Computed values

bare TiN(100) slab, reaction Ru(tmm)(CO)3 → Ru(tmm)(CO)2* + CO* (Ru(tmm)(CO)3 = tricarbonyl(trimethylenemethane)ruthenium) at a full inhibitor layer of pinacolborane (bound by HBpin → HBpin*; 2.2 per nm²), less one molecule per cell,, 1.78 nm² periodic slab, gas held at 10 Pa by transition-state theory on rev-vdW-DF2//r²SCAN+rVV10 (remark: not checked against measurements; an unconfirmed saddle; its electronic state is in doubt; the inhibitors move aside, over an unknown barrier; with estimated vibrations) → Arrhenius activation energy of the surface reaction starting from the adsorbed state at 250 °C 0.64 eV, log10 k_fwd (k_fwd in s⁻¹, adsorbed reactant) at 250 °C 6.9, lg(k_rev/s⁻¹), T = 250 °C 3.1, log10(r_fwd / s⁻¹) per site at 250 °C, reverse reaction neglected 1.4
bare W(110) slab, reaction HfCpCl3 → C5H4Cl3Hf* + H* (by C-H scission; HfCpCl3 = trichloro(cyclopentadienyl)hafnium) at a full inhibitor layer of butanethiol (bound by BuSH → C4H9S* + ½ H2; 6.1 per nm²), less one molecule per cell,, 1.48 nm² periodic slab, gas held at 10 Pa by transition-state theory on rev-vdW-DF2//r²SCAN+rVV10 (remark: not checked against measurements; the inhibitors move aside, over an unknown barrier; the reference layer relaxed to a lower form; with estimated vibrations) → Arrhenius activation energy of the surface reaction starting from the adsorbed state at 250 °C 1.40 eV, log10 k_fwd (k_fwd in s⁻¹, adsorbed reactant) at 250 °C -1.3, lg(k_rev/s⁻¹), T = 250 °C 1.3, log10 of the reaction probability at 250 °C -15.9
amorphous SiO₂ surface with an OH density of 4.1 nm⁻², reaction Co(CO)3(NO) → Co(CO)2(NO)* + CO at a full inhibitor layer of (dimethylamino)trimethylsilane (bound by SiMe3(NMe2) + H* → SiC3H9* + C2H7N; 2.8 per nm²), less one molecule per cell,, 1.45 nm² periodic slab, gas held at 10 Pa by transition-state theory on optB88-vdW//r²SCAN+rVV10 (remark: not checked against measurements; from a constrained structure, not a true saddle; one patch of a glass that a learned potential made; the slab has a lower form; with estimated vibrations) → Arrhenius activation energy of the surface reaction starting from the adsorbed state at 250 °C 1.44 eV, log10 k_fwd (k_fwd in s⁻¹, adsorbed reactant) at 250 °C -0.3, lg(k_rev/s⁻¹), T = 250 °C 10.5, log10 of the reaction probability at 250 °C -11.2
amorphous HfO₂ surface with an OH density of 6.7 nm⁻², reaction O-H* + Hf(NO3)4 → O-Hf(NO3)3* + HNO3 at a full inhibitor layer of (dimethylamino)trimethylsilane (bound by SiMe3(NMe2) + H* → SiC3H9* + C2H7N; 2.5 per nm²), 1.19 nm² periodic slab, gas held at 10 Pa by transition-state theory on HSE06-D3(BJ)//r²SCAN+rVV10 (remark: not checked against measurements; from a constrained structure, not a true saddle; one patch of a glass that a learned potential made; with estimated vibrations) → Arrhenius activation energy of the surface reaction starting from the adsorbed state at 250 °C 1.21 eV, log10 k_fwd (k_fwd in s⁻¹, adsorbed reactant) at 250 °C -1.5, log10 of the reaction probability at 250 °C -13.7